Within HISS, La4MoSbSe2 in P2/m is found to have a density of states within about 0.2 eV of the Fermi energy of 0.151 states/eV per atom, a near-E_F spin polarization of -24.21 % and a maximum local spin moment of 0.938 Bohr magnetons. AgCu in P4/mmm (under uniaxial strain of -0.75% in the [110] direction) was studied in r2SCAN+D3(BJ), where its density of states within about 0.2 eV of the Fermi energy equals 0.279 states/eV per atom and its Fermi-surface average of v_F equals 10.43 10⁵ m/s. Within r2SCAN+rVV10, Ta3Mo5 in Imm2 (at 2 GPa) is found to have a density of states within about 0.2 eV of the Fermi energy of 0.466 states/eV per atom. Within optB86b-vdW, Pt2Fe5Pd3 in P2/m is found to have a density of states within about 0.2 eV of the Fermi energy of 0.649 states/eV per atom, a near-E_F spin polarization of -44.77 % and a maximum local spin moment of 2.859 Bohr magnetons. Within MVS, dicobalt carbide in Pnnm (under uniaxial strain of -1.6% in the [001] direction) is found to have a density of states within about 0.2 eV of the Fermi energy of 0.954 states/eV per atom. Within BEEF-vdW, Ge5Si4C in Imm2 (biaxially strained by +1% in the (001) plane, cell otherwise fixed) is found to have a density of states within about 0.2 eV of the Fermi energy of 0.073 states/eV per atom. Within OFR2, Ti5C4N in Immm (biaxially strained by +2.25% in the (010) plane, cell otherwise fixed) is found to have a density of states within about 0.2 eV of the Fermi energy of 0.204 states/eV per atom. LaPtAs in I41md was studied in BEEF-vdW, where its density of states within about 0.2 eV of the Fermi energy equals 0.499 states/eV per atom, its arithmetic mean of the Voigt and Reuss shear moduli equals 35.30 GPa, its VRH-averaged elastic modulus E equals 94.69 GPa, its C11 equals 143.3 GPa, its C12 equals 71.51 GPa and its C13 equals 72.91 GPa. Within r²SCAN, V2MnSn5Si in C2 (+3.6% biaxial strain in the (001) plane, other dimensions held) is found to have a density of states within about 0.2 eV of the Fermi energy of 0.662 states/eV per atom, a near-E_F spin polarization of 2.91 %, a maximum local spin moment of 3.748 Bohr magnetons, an energy relative to the unstrained structure of 10.40 meV/atom and a ⟨σ_∥⟩ (tension positive) of 2.257 GPa. Ti5In3 in Cmmm (lattice parameters set to Ti5Mg3 values) was studied in LDA, where its density of states within about 0.2 eV of the Fermi energy equals 1.142 states/eV per atom. BaSrNiVO6 in F-43m was studied in optB88-vdW, where its density of states within about 0.2 eV of the Fermi energy equals 0.170 states/eV per atom, its near-E_F spin polarization equals 71.54 % and its maximum local spin moment equals 0.774 Bohr magnetons. PdAu2In in P3m1 (under uniaxial strain of -0.75% in the [11-20] direction) was studied in r²SCAN, where its density of states within about 0.2 eV of the Fermi energy equals 0.358 states/eV per atom, its Fermi-surface average of v_F equals 7.662 10⁵ m/s, its energy relative to the unstrained structure equals -0.140 meV/atom and its axial stress under uniaxial loading (tensile positive) equals 0.136 GPa. CrTiSiC3 in P3m1 (on the lattice of WTiSiC3) was studied in WC, where its density of states within about 0.2 eV of the Fermi energy equals 0.335 states/eV per atom, its near-E_F spin polarization equals 49.52 % and its maximum local spin moment equals 1.637 Bohr magnetons. V3Ta5 in P4/mmm was studied in GGA-PBEsol, where its density of states within about 0.2 eV of the Fermi energy equals 1.559 states/eV per atom. NpIr2Si2 in P4/nmm (+2.25% uniaxial strain along [001]) was studied in MS-PBEl (remark: not the ground state), where its density of states within about 0.2 eV of the Fermi energy equals 0.990 states/eV per atom, its near-E_F spin polarization equals 52.01 %, its maximum local spin moment equals 3.422 Bohr magnetons, its energy relative to the unstrained structure equals 5.194 meV/atom and its axial stress under uniaxial loading (tensile positive) equals 4.472 GPa. Ca2TiBiSe6 in R-3 was studied in r2SCAN-L (remark: doubtful: the average over energy may be far from the value at the Fermi level itself, and can even change the other way), where its density of states within about 0.2 eV of the Fermi energy equals 0.652 states/eV per atom.